Computed values

Calculations on fcc cobalt (+2.4% biaxial strain in the (001) plane, other dimensions held) with PW91 yield a magnetic moment of 1.68 μB/atom. Experimentally, unstrained Co (fcc, Fm-3m) has a saturation moment per atom of 1.7 μB (bulk phase value). Calculations on RbCuVN2 (P-4m2) with PBEsol yield a magnetic moment of 0.18 μB/atom. With PBE+U, we obtain for EuRh2Sn4 (Cmcm) a magnetic moment of 1.01 μB/atom. With PBE, we obtain for LaCeH6 (R-3m) (+1.5% biaxial strain in the (11-20) plane) a magnetic moment of 0.13 μB/atom. With PBEsol, we obtain for La3FeAl2O9 (Cmmm) a magnetic moment of 0.08 μB/atom. With SCAN, we obtain for cesium tetrachlorochromate(II) (Cs2CrCl4) (I4/mmm) (+2% biaxial strain in the (001) plane) a magnetic moment of 0.57 μB/atom. With PBE+U, we obtain for ilmenite-type manganese metastannate (R-3) (+3% biaxial strain in the (0001) plane) a magnetic moment of 0.00 μB/atom. Calculations on NaFeTi2F11 (C2/m) with PBE+U yield a magnetic moment of 0.27 μB/atom. With r2SCAN, we obtain for CeNi5 (P6/mmm) (at 12 GPa, started as P6/mmm) a magnetic moment of 0.17 μB/atom. With r2SCAN, we obtain for Cr4S3Se3 (R3) a magnetic moment of 0.00 μB/atom. Calculations on GdIr3 (Pm-3m) with PBEsol yield a magnetic moment of 1.69 μB/atom. With TPSS, we obtain for MoReS3Se (P3m1) a magnetic moment of 0.10 μB/atom. With PBE, we obtain for vanadium dioxide (VO2) (P42/mnm) (on the lattice of NbO2) a magnetic moment of 0.33 μB/atom. Calculations on Ca6MnFe3O12 (C2) with r2SCAN yield a magnetic moment of 0.04 μB/atom. With r2SCAN+rVV10, we obtain for nickel phosphorus trisulfide (NiPS3) (C2/m) (+0.75% biaxial strain in the (001) plane) a magnetic moment of 0.00 μB/atom. Calculations on NiAl2 (Fm-3m) (on the lattice of RhAl2) with LDA (VWN) yield a magnetic moment of 0.00 μB/atom. With LDA, we obtain for an isolated sheet of chromium diselenide (CrSe2) (+1% uniaxial strain in its plane, at right angles to a shortest lattice vector) a magnetic moment of 0.70 μB/atom. Calculations on VCo2NiSi2 (Pmc21) with LDA yield a magnetic moment of 0.31 μB/atom. With PBEsol, we obtain for MnFeGe4 (I422) (-1% biaxial strain in the (100) plane) a magnetic moment of 0.39 μB/atom. Calculations on FeMo (Pm-3m) with vdW-DF-cx yield a magnetic moment of 0.90 μB/atom. With r2SCAN, we obtain for EuBi3 (P4/mmm) (+1.5% biaxial strain in the (001) plane, other dimensions held) a magnetic moment of 0.00 μB/atom. Calculations on FeCo2NiB2 (Fmm2) with WC yield a magnetic moment of 0.69 μB/atom. With PBEsol, we obtain for GdAgGe (P-62m) (+1.6% biaxial strain in the (0001) plane, other dimensions held) a magnetic moment of 2.35 μB/atom. With rSCAN, we obtain for lithium manganese(III) oxide (LiMnO2) (P2/c) a magnetic moment of 0.00 μB/atom.